First-principles data

Within MACE-MPA-0 (machine-learned potential), PdPtNi2Si4 [P1] is found to have an atomic volume of 13.5 Å³ per atom.
Within DFT-PBEsol, SrTaAsO6 [P312] is found to have an atomic volume of 13.5 Å³ per atom.
Within WC, Co2PtNi3 [P3m1] (-2.4% biaxial strain in the (0001) plane) is found to have an atomic volume of 11.2 Å³ per atom.
AuAgCo2In2 [P3m1] was studied in PET-OMat-S (machine-learned potential), where its atomic volume equals 16.5 Å³ per atom.
monoclinic gold nickel boride Au$_2$Ni$_3$B$_2$ [C2/m] was studied in DFT-PBEsol, where its atomic volume equals 10.8 Å³ per atom.
rhombohedral molybdenum cobalt silicide MoCo$_3$Si$_4$ [R3] ((10-10) in-plane biaxial strain of +3%) was studied in MACE-MPA-0 (machine-learned potential), where its atomic volume equals 12.2 Å³ per atom.
hexagonal SnZr$_4$C$_2$Se [P-6m2] ((0001) in-plane biaxial strain of -0.75%) was studied in DFT-PBEsol, where its atomic volume equals 16.6 Å³ per atom.
monoclinic magnesium zirconium nitride MgZr$_2$N [C2/m] was studied in DFT-PBEsol, where its atomic volume equals 17.6 Å³ per atom.